Simulation summary

[RPA@r²SCAN] Fe3Mn (Pm-3m, no. 221) (remark: doubtful): mixing enthalpy (reference states: Fe and Mn, both in space group Fm-3m) = -4.795 meV/atom
[PBEsol] Mn3Fe (Pm-3m) (remark: doubtful): mixing enthalpy (reference states: Fe and Mn, both in space group Fm-3m) = -20.56 meV/atom
[MEAM (force field)] FeMn (P4/mmm, no. 123): mixing enthalpy (reference states: Fe and Mn, both in space group Fm-3m) = -19.16 meV/atom